Compound, System, Method, Remark, Hf 4f7/2 core-electron binding energy (CEBE) from the adsorbate-free substrate's vacuum level on a scale anchored to one measured line [eV]
bare monoclinic HfO2(001), "surface Hf atom (bonded to 6 O and H; 1.0 Å below the adsorbate-free surface's top heavy atom) beside reacted SiH4 (split into SiH3 (on Hf and O) and H (on Hf)), coverage 0.95 per nm²", PBEsol ΔSCF on r2SCAN+rVV10 geometries, "its lab check passed, but had no case like this; the surface is metastable, as it has a lower form; its calibration, in a metal, may not carry over; other products may be lower; less sure for a transition metal in a compound", 21.56
amorphous SiO2 with 4.1 OH per nm², "Hf atom (in HfI2; bonded to 2 I, and to 2 O of the surface) of the adsorbed product of the step O-H* + O-HfI3* → (O)2HfI2* + HI (earlier: HfI4 binds at O-H and loses I as HI), coverage 0.69 per nm²", PBEsol ΔSCF on r2SCAN+rVV10 geometries, "its lab check passed, but had no case like this; one small patch, and a learned potential made the glass; the surface is metastable, as it has a lower form; its calibration, in a metal, may not carry over; the product may have lower forms; less sure for a transition metal in a compound", 22.53